DFT results

Task: estimate the LAK on r²SCAN geometries result for an O atom (neighbours Ga at 1.87 Å (which has 4 O), Ga at 1.94 Å (3 O), Zn at 1.94 Å (3 O); 2.87 Å from the defect) at an O vacancy (charge +1; the missing O was bonded to 2 Ga and 1 Zn; nearest metals Ga at 1.9 Å, Zn at 2.5 Å, Zn at 2.9 Å, Ga at 3.2 Å and Ga at 3.5 Å) in amorphous Ga-Zn oxide (Ga:Zn = 2:1) (remark: a learned potential made the glass; this form is never the stable one in HSE06).
Answer: N_s↑ − N_s↓ in the atom's PAW sphere 0.016 electrons and p-orbital spin population in the atom's PAW sphere 0.056 electrons

Task: estimate the LAK on r²SCAN geometries result for an O atom (neighbours Zn at 1.87 Å (which has 3 O), Ga at 1.88 Å (4 O), In at 2.01 Å (5 O); 4.05 Å from the defect) at an O vacancy holding one H (charge 0; as H on metal; the missing O was bonded to 2 In, 1 Ga and 1 Zn; nearest metals Ga at 1.8 Å, In at 2.0 Å, In at 2.5 Å, Zn at 2.6 Å and In at 3.2 Å) in low-density a-InGaZnO₄ (ρ = 5.53 g/cm³) (remark: a learned potential made the glass; this form is never the stable one in HSE06).
Answer: N_s↑ − N_s↓ in the atom's PAW sphere 0.005 electrons and p-orbital spin population in the atom's PAW sphere 0.067 electrons

Q: What does LAK on r²SCAN geometries give for a Ga atom (neighbours O at 1.93, 1.99, 2.03 and 2.05 Å; H at 1.82 Å; nearest metal Ga at 2.97 Å; 1.67 Å from the defect) at an O vacancy holding one H (charge 0; as H on metal; the missing O was bonded to 2 Ga; nearest metals Ga at 1.7 Å, Ga at 2.1 Å, Ga at 2.7 Å, Zn at 2.8 Å and Zn at 3.1 Å) in amorphous In-Ga-Zn-O (In:Ga:Zn = 1:4:1) (remark: a learned potential made the glass; it may ionize in a larger cell; this form is never the stable one in HSE06)?
A: The N_s↑ − N_s↓ in the atom's PAW sphere is 0.042 electrons, the p-orbital spin population in the atom's PAW sphere is 0.039 electrons and the d-projected spin population within the atomic PAW sphere is 0.012 electrons.

Task: estimate the HSE06 on r²SCAN geometries result for an In atom (neighbours O at 2.09, 2.13 and 2.15 Å; H at 2.02 Å; nearest metal Zn at 2.96 Å; 1.73 Å from the defect) with the most spin in its sphere at an O vacancy with one H 2.7 Å away (charge 0; as H on metal; the missing O was bonded to 3 In; the metals nearest to the vacant site are In at 1.7 Å, Zn at 2.4 Å, In at 2.5 Å, Zn at 2.5 Å and Zn at 3.2 Å) in In-Zn-O in the amorphous phase (In:Zn at. ratio 2:1) (remark: a learned potential made the glass; the structure isn't a minimum in HSE06; it may ionize in a larger cell; this form is never the stable one in HSE06).
Answer: N_s↑ − N_s↓ in the atom's PAW sphere 0.124 electrons, p-orbital spin population in the atom's PAW sphere 0.102 electrons and d-projected spin population within the atomic PAW sphere 0.006 electrons

Q: What does r2SCAN meta-GGA give for an H atom (neighbours Zn at 1.62 Å (which has 3 O), Zn at 1.92 Å (4 O); nearest O at 2.50 and 2.64 Å) at an O vacancy with one H 2.4 Å away (charge 0; as H on metal; the missing O was bonded to 1 Ga and 2 Zn; the metals nearest to the vacant site are Zn at 1.6 Å, Ga at 1.8 Å, Ga at 2.7 Å, Zn at 2.9 Å and Zn at 3.4 Å) in amorphous In-Ga-Zn-O (In:Ga:Zn = 1:3:6) (remark: a learned potential made the glass; this form is never the stable one in HSE06)?
A: The N_s↑ − N_s↓ in the atom's PAW sphere is 0.010 electrons.

Q: What does HSE06 on r²SCAN geometries give for a Ga atom (neighbours O at 1.82, 1.88 and 1.88 Å; nearest metal Zn at 2.74 Å; 1.73 Å from the defect) with the most spin in its sphere at an O vacancy holding one H (charge 0; as H on metal; the missing O was bonded to 1 Ga and 2 Zn; nearest metals Zn at 1.2 Å, Ga at 1.7 Å, Zn at 2.5 Å, Zn at 3.3 Å and Ga at 3.4 Å) in Ga-Zn-O in the amorphous phase (Ga:Zn at. ratio 1:2) (remark: a learned potential made the glass; it may ionize in a larger cell; this form is never the stable one in HSE06)?
A: The N_s↑ − N_s↓ in the atom's PAW sphere is 0.099 electrons, the p-orbital spin population in the atom's PAW sphere is 0.098 electrons and the d-projected spin population within the atomic PAW sphere is 0.006 electrons.

Q: What does r2SCAN meta-GGA give for an In atom (neighbours O at 2.08, 2.12, 2.13, 2.16 and 2.19 Å; nearest metal In at 3.07 Å; 2.2 Å from the defect) at an O vacancy (charge +1; the missing O was bonded to 2 In and 1 Ga; nearest metals In at 1.8 Å, In at 2.2 Å, Ga at 2.8 Å, In at 3.2 Å and In at 3.5 Å) in amorphous In-Ga-Zn-O (In:Ga:Zn = 10:1:1) (remark: a learned potential made the glass; it may ionize in a larger cell; this form is never the stable one in HSE06)?
A: The N_s↑ − N_s↓ in the atom's PAW sphere is 0.004 electrons, the p-orbital spin population in the atom's PAW sphere is 0.006 electrons and the d-projected spin population within the atomic PAW sphere is 0.005 electrons.

Q: What does HSE06 on r²SCAN geometries give for a Ga atom (neighbours O at 1.81, 1.85 and 1.87 Å; nearest metal Zn at 2.67 Å; 1.96 Å from the defect) with the most spin in its sphere at an O vacancy (charge +1; the missing O was bonded to 2 In, 1 Ga and 1 Zn; nearest metals Zn at 1.9 Å, Ga at 2.0 Å, In at 2.5 Å, In at 2.7 Å and Ga at 3.2 Å) in amorphous In-Ga-Zn oxide (In:Ga:Zn = 4:1:1) (remark: a learned potential made the glass; the structure isn't a minimum in HSE06; this form is never the stable one in HSE06)?
A: The N_s↑ − N_s↓ in the atom's PAW sphere is 0.066 electrons, the p-orbital spin population in the atom's PAW sphere is 0.108 electrons and the d-projected spin population within the atomic PAW sphere is 0.010 electrons.